Task: estimate the r²SCAN+rVV10 result for Cd3BeS4 (Pmn2_1).
Answer: weighted surface energy γ̄ (Wulff shape) 0.656 J m⁻², Wulff area fraction of the main facet family 24 %, flatness of the Wulff polyhedron 1.01 and energy of formation of a 5 nm nanocrystal -0.768 eV per atom

Task: estimate the r²SCAN+U result for the (100) surface of manganese(II) orthosilicate (Mn2SiO4) (Pnma).
Answer: specific surface energy 0.84 J m⁻²

Task: estimate the DFT-r2SCAN result for Cu4TiTe4 (R3m).
Answer: compression modulus 45 GPa

Q: What does DFT-r2SCAN give for Pt2As2O (Cm)?
A: The average volume per atom is 18.0 Å³/atom.

Q: What does DFT-r2SCAN give for MnCo2Al4 (R-3m)?
A: The root-mean-square Fermi speed ⟨v_F²⟩^(1/2) is 5.17 10⁵ m/s, the plasma frequency along the a axis is 4.98 eV, the ω_p,b is 4.98 eV and the ħω_p,c is 1.30 eV.

Q: What does the study of adsorption in the RPA (on RPBE's orbitals and structures) give for the (111) surface of Ni2Zn3Si (Fd-3m)?
A: The RPA site-preference energy of CO (top minus best other site) is 0.01 eV.

Task: estimate the DFT-r2SCAN result for LiRu3Al4 (P4/mmm) (spin-unpolarized).
Answer: computed VBM–CBM gap 0.00 eV

Task: estimate the a hydrogen-like model (on r²SCAN's band mass) result for interstitial Na in SnGeO4 (Cmmm) (remark: a hydrogen-like estimate).
Answer: donor level below the CBM 0.02 eV and depth of the deepest CTL from the closest band edge 0.02 eV

Q: What does r²SCAN+rVV10 give for interstitial Zn in Na2CdGe2Se6 (Cc) (remark: with the framework broken)?
A: The E_b of one added Zn atom is -0.09 eV.

Task: estimate the DFT-HSE06 result for BaAg2SnS4 (I222).
Answer: computed minimum direct band gap 2.10 eV, computed E_gap with SO coupling 1.42 eV, calculated density 4.86 g/cm^3 and energy relative to competing phases -48 meV/atom
In the lab, BaAg2SnS4 (I222) shows a band gap of 1.88 eV (orthorhombic, single crystal) and a density of 5.003 g/cm³ (orthorhombic, single crystal, X-ray density).

Task: estimate the r²SCAN+rVV10 result for a neutral tellurium vacancy in AgIn2AlSb2Te2 (P-4m2).
Answer: change in total supercell magnetisation on introducing a vacancy 0.00 μB

Task: estimate the r²SCAN+U result for Cu15Mg8NiO32 (C2/m).
Answer: formation energy -1.23 eV per atom

Q: What does DFT-r2SCAN give for WCo23Rh24As24 (Pm)?
A: The computed VBM–CBM gap is 0.00 eV.

Q: What does r²SCAN+rVV10 give for Ga5GeSb3Te (P1)?
A: The total magnetic moment per atom is 0.00 μB per atom.

Task: estimate the DFT-r2SCAN result for the (110) surface of Co7ZnSi16 (Fm-3m) (no spin).
Answer: specific surface energy 1.77 J m⁻²

Q: What does DFT-r2SCAN give for CuGePSe (R3m)?
A: The calculated density is 5.02 g/cm^3, the energy relative to competing phases is 24 meV/atom, the cohesive energy E_c is 3.62 eV per atom and the electronic DOS g(E_F) is 0.12 per eV per atom.

Q: What does r²SCAN+rVV10 give for CdZn2Te3 (Cc)?
A: The highest hole effective mass in any crystal direction is 0.64 m₀, the energy separation between the highest and second-highest valence bands at the VBM k-point is 0.01 eV, the closest approach in energy of the top valence band to the next lower band around the VBM is 0.00 eV and the absolute VBM offset between spin channels is 0.00 eV.

Q: What does r²SCAN+rVV10 give for the (11-21) surface of Sc3Si5 (P-62m)?
A: The specific surface energy is 1.31 J m⁻².

Task: estimate the r²SCAN+rVV10 result for NiGa3(NO2)4(NO3)16 (P1) (remark: the magnetic order is undecided).
Answer: total magnetic moment per atom 0.04 μB per atom

Q: What does HSE06+D3 give for CaPb7Ti12O32 (Cm)?
A: The computed VBM–CBM gap is 2.88 eV.

Q: What does DFT-r2SCAN give for Y16Hf4N21 (P1) (spin-unpolarized)?
A: The formation energy is -1.86 eV per atom.

Q: What does an NMR calculation (GIPAW in r²SCAN-L, calibrated on measured shifts) give for Sr3Ga2O6 (I4/mmm) (element: Ga)?
A: The average ⁷¹Ga chemical shift is 117 ppm.

Task: estimate the DFT (LDA) result for Ti3B3N (Cmcm) (compare: mixture).
Answer: LDA equilibrium volume 9.03 Å³/atom and E_f (LDA) -1.371 eV per atom

Q: What does DFT-r2SCAN give for stannite copper zinc silicon sulfide (I-42m)?
A: The formation energy is -0.68 eV per atom.